Calculated properties

Within B3LYP-D4/C-PCM with 12 explicit outer waters, Ga(C2H4N4)(H2O)5³⁺ (aq) (octahedral, singlet, ligand bound by 1 ring N, protonated at ring N; ligand, in any protonation state: 3-amino-1,2,4-triazole) is found to have a mean bond length from Ga to the ligand's ring N of 2.035 Å, a mean bond length from Ga to water of 2.009 Å, a number of hydrogen bonds donated to the outer waters of 11 and a number of hydrogen bonds accepted from the outer waters of 1.